Computed values

According to r2SCAN on r2SCAN+rVV10 geometries, a surface Ta atom (bonded to H and 10 Ta, and to C and O of the adsorbate; 0.1 Å above the adsorbate-free surface's top heavy atom) beside reacted AlMe2(OiPr) (split into C5H12AlO (on Ta) and H (on Ta)) on clean Ta(110) (coverage 0.81 per nm²) (remark: other products may be lower) has a ground-state Bader charge of Ta of 0.34 e and a Q_Bader of Ta (final state, incl. core-hole charge) of -0.35 e.